DFT results

BST 50/50 (space group #225) by DFT-r2SCAN → energy of formation -3.47 eV/atom
KFeSSe (space group #9) by MACE-MPA-0 (machine-learned potential) (remark: not the ground state) → energy of formation -0.71 eV/atom
ZrMoS4 (zirconium molybdenum sulfide) (space group #187) by r²SCAN+rVV10 → energy of formation -1.27 eV/atom
SnZn2S3 (tin zinc sulfide) (space group #139) by DFT-PBE → energy of formation -0.38 eV/atom
Nb2CSn MAX phase (space group #194) by WC (remark: doubtful: it includes the strain energy of another functional's geometry) → energy of formation -0.53 eV/atom
Ga4PSb2As (space group #6) by DFT-PBEsol → energy of formation -0.20 eV/atom
V2TaNbO8 (vanadium tantalum niobium oxide) (space group #44), ferromagnetic by DFT-r2SCAN (remark: doubtful: it includes the strain energy of another functional's geometry) → energy of formation -2.85 eV/atom
Bi2SbSe3 (space group #156) by PBE+rVV10L → energy of formation -0.30 eV/atom
Ga-Al-Bi compound Ga3AlBi4 (space group #160) by LAK (remark: doubtful: it includes the strain energy of another functional's geometry) → energy of formation 0.00 eV/atom
ZrNbCrN3 (zirconium niobium chromium nitride) (space group #44) by SevenNet-0 (machine-learned potential) → energy of formation -0.99 eV/atom
InAlO3 (space group C2/m) by DFT-r2SCAN → energy of formation -2.48 eV/atom
Hf3Se2Te4 (space group #156) by PBE+D3(BJ) → energy of formation -0.98 eV/atom
TaTiGeSi3 (space group #5) by revPBE (remark: doubtful: it includes the strain energy of another functional's geometry) → energy of formation -0.42 eV/atom
Bi6Se2Te7 (space group C2/m) by r²SCAN+D3(BJ) → energy of formation -0.29 eV/atom
TaV5CN5 (space group P3m1) by DFT-r2SCAN → energy of formation -1.02 eV/atom
Pb2SSe (space group P4/mmm) by DFT-PBE → energy of formation -0.54 eV/atom
Ag-Cu-Al compound AgCu2Al (space group #156) by PBE+D3(BJ) (remark: doubtful: it includes the strain energy of another functional's geometry) → energy of formation -0.05 eV/atom
Ti-Zr-Cu compound TiZrCu (space group #107) by WC (remark: doubtful: it includes the strain energy of another functional's geometry) → energy of formation -0.13 eV/atom
Pb2STe (space group C2/m), C2/m order by DFT-r2SCAN (remark: doubtful: it includes the strain energy of another functional's geometry) → energy of formation -0.56 eV/atom
Sn2ZrHfO6 (tin zirconium hafnium oxide) (space group #160) by DFT-PBEsol → energy of formation -2.54 eV/atom
HfZrPt3Ni3 (space group P63/mmc) by DFT-PBE → energy of formation -0.79 eV/atom
Re2O4Cl5 (space group #1) by r²SCAN+rVV10 → energy of formation -1.19 eV/atom
In2AsSb (space group #156) by PBE+D4 → energy of formation -0.09 eV/atom
ScGaN2 (space group R-3m) by revPBE → energy of formation -0.97 eV/atom